First-principles data

ScNa3Cl6 (P21/c), -0.8% biaxial strain parallel to (001) / DFT-PBE / d_max from Cl to its first coordination shell 3.055 Å / relative change in the (001) interplanar spacing 0.715 %
GaCuAsCl (Cc), [010] axis strained uniaxially by -1.5% / DFT-PBE / d_max from Cl to its first coordination shell 2.645 Å / strain averaged over the two transverse directions 0.586 %
AlCrO2Cl2 (Pmm2), [010] axis strained uniaxially by +1.5% / rev-vdW-DF2 / d_max from Cl to its first coordination shell 2.313 Å / strain averaged over the two transverse directions -0.335 %
Na2K3Cl5 (Immm), [010] axis strained uniaxially by +0.5% / DFT-PBEsol / d_max from Cl to its first coordination shell 3.119 Å / strain averaged over the two transverse directions -0.065 %
Ce2Cl3Br3 (Pm), [010] axis strained uniaxially by -3.6% / DFT-PBE / d_max from Cl to its first coordination shell 3.647 Å / strain averaged over the two transverse directions 2.380 %
K2S2O4ClF (Pm), [100] axis strained uniaxially by -2% / DFT-PBEsol / d_max from Cl to its first coordination shell 2.551 Å / strain averaged over the two transverse directions 0.503 %
HfCl4 (P2/c), [001] axis strained uniaxially by -1% / PBE+D3(BJ) / d_max from Cl to its first coordination shell 2.649 Å / strain averaged over the two transverse directions 0.274 %
RbK5Cl6 (C2/m), +2.25% biaxial strain in the (100) plane / DFT-PBEsol / d_max from Cl to its first coordination shell 3.237 Å / relative change in the (100) interplanar spacing -2.468 %
orthorhombic PbCl2, [100] axis strained uniaxially by -1.6% / DFT-PBEsol / d_max from Cl to its first coordination shell 3.058 Å / strain averaged over the two transverse directions 0.478 %
As4P3Cl3 (Pc), +2.25% biaxial strain parallel to (001) / PBE+D3(BJ) / d_max from Cl to its first coordination shell 2.322 Å
VOCl (Pmmn), -0.8% biaxial strain parallel to (001) / r²SCAN+D3(BJ) / d_max from Cl to its first coordination shell 2.364 Å / relative change in the (001) interplanar spacing 0.842 %
NaSbBr2Cl2 (Pm), +2% biaxial strain parallel to (100) / PBE+D3(BJ) / d_max from Cl to its first coordination shell 2.950 Å / relative change in the (100) interplanar spacing -1.950 %
ZrCl4 (P2/c), -3% uniaxial strain along [100] / PBE+D3(BJ) / d_max from Cl to its first coordination shell 2.682 Å / strain averaged over the two transverse directions 1.147 %
In4P3Cl3 (P-1), +2% biaxial strain parallel to (001) / PBE+D3(BJ) / d_max from Cl to its first coordination shell 2.912 Å / relative change in the (001) interplanar spacing -1.160 %
BiCdS2Cl (Pnma), -3% biaxial strain parallel to (100) / DFT-PBEsol / d_max from Cl to its first coordination shell 2.638 Å / relative change in the (100) interplanar spacing 3.871 %
Cs2SnGeBr3Cl3 (Pmmm), -3% biaxial strain in the (001) plane / DFT-PBEsol / d_max from Cl to its first coordination shell 2.787 Å / relative change in the (001) interplanar spacing 1.128 %